## NaLiGa$_2$Ge$_2$Se$_8$ (space group P$\bar{4}$)
r2SCAN+rVV10 results
calculated band gap: 2.38 eV

## B$_{96}$CO$_{15}$ (space group R3m)
HSE06 hybrid DFT results
calculated band gap: 2.12 eV